Simulation summary

Ti3AlCN in P-3m1 by DFT (r2SCAN) -> length of lattice vector a 3.038 Å, unit cell dimension c 18.49 Å
Y2CuCo3Ge4 in P-4m2 by DFT (PBEsol) -> length of lattice vector a 4.017 Å, unit cell dimension c 9.612 Å
monoclinic BaBiO3 in C2/m by DFT (r2SCAN) -> calculated widest DOS gap near the Fermi level EF 0.295 eV, calculated energy gap between occupied and unoccupied states 0.295 eV
PdCuAg5Au in Fmm2 by DFT (PBEsol) (remark: doubtful: it relaxed to a cell whose proportions differ from the given one's by over 8%) -> near-Fermi-level density of states (DOS, window half-width ≈ 0.4 eV) 0.316 states/eV per atom, mixing energy relative to PdCuAu6 and PdCuAg6 in the I4/mmm structure -13.69 meV atom⁻¹
Y4ScAg5 in P4/mmm by DFT (PBEsol) (remark: without LO-TO splitting) -> maximum zone-center phonon frequency (no LO-TO splitting) 192 cm-1
In2AlGaS3Se, 2D form by PET-OMat-S (machine-learned potential) -> formation energy -0.6 eV atom⁻¹
MgCdS2 in P-4m2, V_Cd×, 32-atom cell, from the pure elements by hybrid DFT (HSE06) (remark: doubtful: it includes the strain energy of another functional's geometry) -> ΔEf 5.3 eV
La5Cu4Zn in P4/mmm, (101) face, 10.6 Å film by hybrid DFT (HSE06) -> calculated band gap Eg 0.0 eV
CaAl2Se4 in I422, (100) surface, 7.4 Å film by WC -> electron affinity (EA) 3.3 eV
AgCuIn2Se4 in I-42m, (100) face, 5.9 Å film by DFT (PBEsol) -> surface energy 0.8 J/m²
magnesium telluride in R-3m, V_Te×, 28-atom cell by DSH -> calculated widest DOS gap near the Fermi level EF 2.829 eV, calculated energy gap between occupied and unoccupied states 2.829 eV; vs observed: undoped MgTe (zincblende, F-43m): band gap 3.4 eV (direct, low temperature)
TiTa2AlC2 in P63/mmc, Si_Al, 1 in 8 by BEEF-vdW -> near-Fermi-level density of states (DOS, window half-width ≈ 0.4 eV) 0.288 states/eV per atom
SnGePbSi5 in Cm by PET-OMAD-S (machine-learned potential) -> Debye temperature ΘD from the average sound velocity 298.1 K
AuZn5 in P21/m, (010) face, 8.0 Å film by DFT (r2SCAN) -> work function Φ 3.9 eV
FeNi4Al in C2/m, (100) face, 3.8 Å film by DFT (PBEsol) -> near-Fermi-level density of states (DOS, window half-width ≈ 0.2 eV) 1.006 states/eV per atom, near-EF spin polarization -58.03 %, highest spin moment of any atom 2.687 μ_B
Ga3AlPAs3 in P3m1, (11-20) face, 4.0 Å film by hybrid DFT (HSE06) -> calculated band gap Eg 2.6 eV
Rh3PtAl4 in P4/mmm, (110) surface, 6.2 Å film by hybrid DFT (HSE06) -> calculated band gap Eg 0.0 eV
V6BC3 in C2/m by DFT (PBEsol) -> formation energy -0.5 eV atom⁻¹
Ca2CdSb2 in Pnma by hybrid DFT (HSE06) -> calculated band gap Eg 0.7 eV
Y3As2Bi in P-3m1, (10-10) surface, 10.7 Å film by DFT (PBEsol) -> work function Φ 3.8 eV
CsKAgSb in P21/m, neutral Ag-on-K antisite, 32-atom cell by BEEF-vdW -> calculated widest DOS gap near the Fermi level EF 0.953 eV, calculated energy gap between occupied and unoccupied states 0.953 eV
Ba2TiRuO6 in Cmmm, Cs substituting for Ba, 1 in 6 by DFT (r2SCAN) -> ΔE_sub 4.8 eV
FePt4Pd, slab model of the (101) surface, about 11 Å thick by HSE12s (remark: doubtful) -> work function Φ 5.0 eV
ZrNb2VN4 in Pmm2, W_Nb (site 1 of 2), 1 in 8 by r2SCAN+SOC -> near-Fermi-level density of states (DOS, window half-width ≈ 0.4 eV) 0.361 states/eV per atom